Calculated properties

| Crystal | Symmetry | System | Functional | Strain energy [meV/atom] | Average in-plane stress (tensile positive) [GPa] |
|---|---|---|---|---|---|
| HfTi2N3 | I4/mmm | +1.2% biaxial strain in the (100) plane | SevenNet-0 (machine-learned potential) | 3.837 | 4.954 |
| ordered GaP₀.₃₇₅As₀.₂₅Sb₀.₃₇₅ | Pm | +2.4% (100) biaxial strain, out-of-plane dimension fixed | SevenNet-0 (machine-learned potential) | 10.03 | 2.567 |
| PbPt2S2Te | P-4m2 | +1.6% biaxial strain in the (100) plane | DFT-PBE | 4.135 | 1.616 |
| cubic perovskite CsCdF3 | Pm-3m | +2% biaxial strain in the (001) plane | SevenNet-0 (machine-learned potential) | 4.576 | 1.849 |